According to RPBE//rev-vdW-DF2, the reaction SiCl4* → SiCl3* + Cl* on Ni/Si-terminated NiSi(111) precovered with 1.9 (Cp) per nm² (1.54 nm² cell) (remark: the saddle is mainly another motion than the bond's breaking) has a transition-state energy relative to the gas-phase reactant of 1.06 eV. According to r2SCAN+rVV10//rev-vdW-DF2, the reaction N2H4* → NH2NH* + H* on Mo(110) precovered with 3.6 PF3 per nm² (1.12 nm² cell) (remark: the same calculation in rev-vdW-DF2 missed its lab check on clean surfaces' barriers; the barrier may be too high, as the path starts above the reactants' lowest state; any barrier to entering the layer is left out) has a transition-state energy relative to the gas-phase reactant of -1.56 eV. At the RPBE//rev-vdW-DF2 level, N₂H₄* dissociation to 2 NH₂* on the Ru(0001) surface covered with 5.9 C₂H₅ per nm² (slab area 1.02 × 10⁻¹⁴ cm² per cell) (remark: any barrier to entering the layer is left out) shows a transition-state energy relative to the gas-phase reactant of 1.01 eV. At the rev-vdW-DF2 level, the surface reaction BH₂F_ads → BH₂_ads + F_ads on single-crystal Ir(100) (remark: this method missed its lab check; the path may rise further; only an estimate, as no saddle converged; a reactant or product has no intact minimum; further bonds break past the saddle) shows a transition-state energy relative to the gas-phase reactant of -0.11 eV. At the r2SCAN+rVV10//rev-vdW-DF2 level, the reaction Rh(CH2CHCHCH2)(Cp)* → Rh(cyclo[CCHCHCHCH])(CH2CHCHCH2)* + H* on Rh(111) precovered with 10.2 O per nm² (slab area 1.57 × 10⁻¹⁴ cm² per cell) (remark: the same calculation in rev-vdW-DF2 missed its lab check on clean surfaces' barriers; only an estimate, as no saddle converged; the slab's lower magnetic state isn't used) shows a transition-state energy relative to the gas-phase reactant of -1.62 eV and a change in transition-state energy from the clean surface, with both energies relative to the gas of 1.13 eV. According to optB88-vdW//rev-vdW-DF2, the reaction MoH2Cp2* → MoH2(cyclo[CCHCHCHCH])(Cp)* + H* on Si-terminated tetragonal MoSi2(112) precovered with 19.4 Mo per nm² (slab area 1.65 × 10⁻¹⁴ cm² per cell) (remark: the same calculation in rev-vdW-DF2 missed its lab check on clean surfaces' barriers) has a transition-state energy relative to the gas-phase reactant of -3.75 eV. According to r2SCAN+rVV10//rev-vdW-DF2, the reaction Ni(CH2CHCH2)(Cp)* → Ni(CH2CHCH2)* + (Cp)* on Ni-terminated δ-Ni2Si(100) (axes b < a < c) precovered with 1.9 CH2CHCH2 per nm² (1.05 nm² cell) (remark: the same calculation in rev-vdW-DF2 missed its lab check on clean surfaces' barriers; the layer rearranges into a higher form than its reference, and a lower one may exist) has a transition-state energy relative to the gas-phase reactant of -2.05 eV. At the rev-vdW-DF2 level, the reaction SiH2Cl2* → SiHCl2* + H* on Si-terminated TaSi2(10-12) precovered with 9.2 Cl per nm² (1.53 nm² cell) (remark: this method missed its lab check on clean surfaces' barriers; the layer has a lower arrangement that the search missed; the barrier may be too high, as the path starts above the reactants' lowest state; the surface itself rearranges; counts from the reactant's rearranged layer; the top may be too high, as its layer is in a higher form than the reactant's; may include a further rebuilding of the surface; the layer is metastable) shows a transition-state energy relative to the gas-phase reactant of 2.12 eV. At the rev-vdW-DF2 level, the reaction Ti(CH3)2Cp2* → Ti(CH2)(CH3)Cp2* + H* on Si-terminated C54-TiSi2(111) precovered with 8.8 Si per nm² (1.82 nm² cell) (remark: this method missed its lab check on clean surfaces' barriers; the search may have missed a lower arrangement of the layer; only an estimate, as no saddle converged) shows a transition-state energy relative to the gas-phase reactant of -0.09 eV and a change in transition-state energy from the clean surface, with both energies relative to the gas of 0.11 eV. According to optB88-vdW//rev-vdW-DF2, the reaction AlH(CH3)2* → AlH(CH3)* + CH3* on Al/Ni-terminated NiAl(110) precovered with 2.4 dmap per nm² (1.64 nm² cell, dmap: 1-dimethylamino-2-propoxide) (remark: the same calculation in rev-vdW-DF2 missed its lab check on clean surfaces' barriers; the layer has a lower arrangement that the search missed; any barrier to entering the layer is left out) has a transition-state energy relative to the gas-phase reactant of -0.95 eV. According to rev-vdW-DF2, the reaction NbCl5* → NbCl4* + Cl* on Si-terminated NbSi2(10-12) precovered with 3.3 N(CH3)2 per nm² (1.53 nm² cell) (remark: this method missed its lab check on clean surfaces' barriers; the saddle has no imaginary mode on a rigid slab; the surface itself rearranges; the layer rearranges into a higher form than its reference, and a lower one may exist; the search may have missed a lower arrangement of the layer) has a transition-state energy relative to the gas-phase reactant of -1.37 eV and a change in transition-state energy from the clean surface, with both energies relative to the gas of 0.85 eV. At the rev-vdW-DF2 level, the reaction Co(acac)3* → Co(CH3C(O)CHC(CH2)O)(acac)2* + H* on Co/Si-terminated CoSi(100) precovered with 2.6 CH3 per nm² (1.56 nm² cell, acac: acetylacetonate) (remark: this method missed its lab check on clean surfaces' barriers; any barrier to entering the layer is left out) shows a transition-state energy relative to the gas-phase reactant of -1.20 eV. According to RPBE//rev-vdW-DF2, the reaction Zr(N(CH3)2)3(Cp)* → Zr(CH3NCH2)(N(CH3)2)2(Cp)* + H* on Al-terminated D023-ZrAl3(110) has a transition-state energy relative to the gas-phase reactant of 1.50 eV. According to rev-vdW-DF2, the reaction Ru(C6H6)(chd)* → Ru(cyclo[CH2CHCHCHCHCH])(C6H6)* + H* on Al-terminated RuAl(100) precovered with 16.1 H per nm² (1.61 nm² cell, chd: 1,3-cyclohexadiene) (remark: this method missed its lab check on clean surfaces' barriers; any barrier to entering the layer is left out; DFT didn't follow the whole path) has a transition-state energy relative to the gas-phase reactant of 0.21 eV. According to RPBE//rev-vdW-DF2, TiBr₄* → TiBr₃* + Br* on the Al-terminated Al₃Ti(110) surface with 5.7 C₂H₅/nm² preadsorbed (slab area 1.4 × 10⁻¹⁴ cm² per cell) (remark: the barrier may be too high, as the path starts above the reactants' lowest state; the program warned about an electronic state; the layer rearranges into a higher form than its reference, and a lower one may exist; only an estimate, as no saddle converged) has a transition-state energy relative to the gas-phase reactant of 2.07 eV. According to rev-vdW-DF2, adsorbed Co(CH₂CHCH₂)(CO)₃ splitting into adsorbed Co(CH₂CHCH₂)(CO)₂ and adsorbed CO on the Si-terminated (111) facet of CoSi₂, precovered with 5.4 CH₃ nm⁻² (slab area 1.49 × 10⁻¹⁴ cm² per cell) (remark: this method missed its lab check on clean surfaces' barriers; the surface itself rearranges; any barrier to entering the layer is left out; only an estimate, as no saddle converged) has a transition-state energy relative to the gas-phase reactant of -0.64 eV.